DFT results

With HSE06, we obtain for GeSb<sub>2</sub>Te<sub>4</sub> (R3m, rhombohedral) (remark: doubtful: the step to a band edge, which was taken from another method's bands, may not hold here) a calculated E<sub>g</sub> of 0.39 eV.
Calculations on the (11-20) surface of Ag (R-3m) (4.3 Å film) with PBEsol yield a calculated E<sub>g</sub> of 0.00 eV. Experiment gives bulk Ag (phase not stated) a band gap of 0 eV (a metal, no gap).